DFT results

According to DFT-PBEsol, the (11-20) surface of Ni3Co (R-3m) (3.7 Å thick film) has a magnetic moment of 1.05 μB per atom.

At the DFT-PBEsol level, Ba2TbNbO6 (I4/m) shows a magnetic moment of 0.60 μB per atom.

According to LDA+U, the (100) surface of AuMnO3 (P21/m) (4.4 Å thick film) (remark: not the ground state) has a magnetic moment of 0.80 μB per atom.

According to DFT-r2SCAN, Al4Ru5CoWTi (Pmm2) has a magnetic moment of 0.01 μB per atom.

At the DFT-PBEsol level, AgFeKF6 (C2) shows a magnetic moment of 0.44 μB per atom.

At the DFT-HSE06 level, Ga2Ni3Mn (P-3m1) shows a magnetic moment of 0.96 μB per atom.

At the HSEsol level, the (001) surface of trirutile-type nickel tantalate (9.0 Å thick film) shows a magnetic moment of 0.22 μB per atom.

At the DFT (LDA) level, the (100) surface of Ir2Fe (C2/m) (9.3 Å thick film) (remark: not the ground state) shows a magnetic moment of 0.88 μB per atom.

According to DFT-HSE06, the (100) surface of MnPdSrGe2 (I-4m2) (6.4 Å thick film) has a magnetic moment of 0.78 μB per atom.

According to DFT-HSE06, Ag4VHf5 (Cmmm) has a magnetic moment of 0.04 μB per atom.

According to BEEF-vdW, the (100) surface of Ni4PtCo2 (Imm2) (3.8 Å thick film) has a magnetic moment of 1.03 μB per atom.

According to PBEsol+SOC, MnV2Br6 (C2/m) (remark: not the ground state) has a magnetic moment of 1.22 μB per atom.

At the DFT-r2SCAN level, the (11-20) surface of Ni4CoFe2 (R3m) (3.7 Å thick film) shows a magnetic moment of 1.60 μB per atom.

According to DFT-PBEsol, the (10-11) surface of Co7Ti6 (R-3m) (4.0 Å thick film) has a magnetic moment of 0.24 μB per atom.

At the DFT-PBEsol level, the (110) surface of BaVS3 (barium vanadium sulfide) (Cmc21) (17.2 Å thick film) shows a magnetic moment of 0.09 μB per atom.

According to DFT-r2SCAN, the (0001) surface of Co4Fe (R-3m) (8.0 Å thick film) has a magnetic moment of 2.08 μB per atom.

At the DFT-PBEsol level, PdCrP (P-62m) shows a magnetic moment of 1.00 μB per atom.

At the vdW-DF-cx level, AgRh3Ni3Pt2 (Cm) shows a magnetic moment of 0.42 μB per atom.

According to DFT (LDA), the (010) surface of TaVO4 (P21/c) (7.0 Å thick film) has a magnetic moment of 0.29 μB per atom.

According to DFT-PBEsol, the (11-20) surface of Bi2SmLi3 (P-3m1) (9.4 Å thick film) has a magnetic moment of 0.91 μB per atom.

At the DFT-PBEsol level, the (110) surface of ZnRuMnV (F-43m) (8.3 Å thick film) (remark: doubtful) shows a magnetic moment of 0.50 μB per atom.

According to HSE12s, Ni8Co3Fe (P-31m) has a magnetic moment of 1.44 μB per atom.

According to DFT-PBEsol, Mn3Ge2 (R-3m) has a magnetic moment of 0.61 μB per atom.

According to HLE16, ReTl2Cl2Br4 (C2/m) (remark: not the ground state) has a magnetic moment of 0.33 μB per atom.

According to DFT-PBEsol, Ti2Pd5Cu (I4/mmm) has a magnetic moment of 0.12 μB per atom.

According to PBEsol+SOC, the (0001) surface of hexagonal Pt3U (5.0 Å thick film) (remark: doubtful) has a magnetic moment of 0.28 μB per atom.

According to DFT-PBEsol, the (11-20) surface of PtCoFe (P-6m2) (4.1 Å thick film) has a magnetic moment of 1.74 μB per atom.

At the HSEsol level, Gd2CuO4 (gadolinium cuprate) (I4/mmm) shows a magnetic moment of 2.14 μB per atom.

At the DFT-r2SCAN level, TiVWFe9 (R3m) (remark: doubtful) shows a magnetic moment of 1.22 μB per atom.

According to DFT-HSE06, the (110) surface of cubic cesium sodium iron chloride (7.3 Å thick film) has a magnetic moment of 0.50 μB per atom.

According to HISS, the (100) surface of MnCs2F2Cl4 (I4/mmm) (10.3 Å thick film) has a magnetic moment of 0.33 μB per atom.

At the HSEsol level, the (010) surface of TiRb2F5 (Immm) (9.5 Å thick film) shows a magnetic moment of 0.12 μB per atom.